First-principles data

1. NaCl-type TmSb: TM net spin moment 0.82 μB/atom
2. FePdNi6 [#187], Ni-site Pt (site 1 of 2), sublattice concentration 1/18: HSE06 (remark: doubtful: it includes the strain energy of another functional's geometry) substitution energy -1.46 eV
3. LaBiO3 [#14], neutral native O interstitial, 40-atom simulation cell, with respect to the elemental phases: MACE-MPA-0+D3(BJ) (machine-learned potential) defect formation enthalpy ΔH_f -1.43 eV
4. BeGeN2 (100) surface [#33], 7.7 Å thick film: HSE06 mean nearest-neighbor separation 1.690 Å, z_max − z_min of the slab's atomic positions 5.970 Å, shortest interatomic distance d_min 1.563 Å
5. MnCoO4 [#12], sheet, 1-layer slab: rVV10 vacuum work function 7.94 eV
6. LuFe2Si2 [I4/mmm], (100) surface, 5.8 Å film: r²SCAN (remark: doubtful) surface energy per unit area 2.10 J/m^2
7. KBa2BiO [#123], neutral K-site vacancy, 40-atom simulation cell, with respect to the elemental phases: AM05 (remark: doubtful: it includes the strain energy of another functional's geometry) defect formation enthalpy ΔH_f 1.30 eV
8. CuZrP2 [P4/nmm], (100) surface, 3.6 Å film: MS-B86bl (remark: doubtful) electronic density of states near the Fermi level (within about 0.2 eV) 0.507 states/eV per atom
9. BeCdGe2As4 [#82], Cd-site Bi, sublattice concentration 1/5: PBEsol+D3(BJ) (remark: doubtful: it includes the strain energy of another functional's geometry) substitution energy 1.96 eV
10. V3W [#123], neutral W-site vacancy, 32-site supercell, μ_W at the W-rich limit: HSE06 (remark: doubtful: it includes the strain energy of another functional's geometry) defect formation enthalpy ΔH_f 3.40 eV
11. La4BBrCl4 [#12]: HSE06 electronic density of states near the Fermi level (within about 0.2 eV) 0.361 states/eV per atom
12. Ga3Al2P4Sb [Cm]: r²SCAN (remark: doubtful) m_h* (harmonic average over directions) 0.298 m₀
13. moissanite-6H (SiC), Si-site Te (site 1 of 3), sublattice concentration 1/24: r²SCAN a 3.103 Å, unit cell dimension c 15.21 Å, average nearest-neighbor distance at the 4-coordinate dopant site 2.108 Å, relative change in volume per atom 2.280 %
14. FeB2, (10-10) film, approximately 10 Å thick, with Mn on the outermost Fe sites: LDA (remark: doubtful) vacuum work function 4.88 eV
15. La4RuZn2 [#12], Ru-site Co, sublattice concentration 1/4: HSE06 electronic density of states near the Fermi level (within about 0.4 eV) 0.711 states/eV per atom
16. ScCo4Au [#216], neutral Au-on-Co antisite defect, 24-atom simulation cell, with respect to the elemental phases: r²SCAN defect formation enthalpy ΔH_f 0.20 eV